Calculated properties

Within transition-state theory on ωB97M-V//PBE0-D3(BJ), the gas-phase reaction MoCl6 + NH3 → MoCl5(NH2) + HCl (remark: not checked against measurements; the barrier from the reactants' complex may be much higher) is found to have a log10 of the rate per molecule in s⁻¹ under 100 Pa of the co-reactant (200 °C) of -2.5, a log10 of the rate per molecule in s⁻¹ under 100 Pa of the co-reactant (300 °C) of -1.5 and a log10 of the rate per molecule in s⁻¹ under 100 Pa of the co-reactant (400 °C) of -0.7.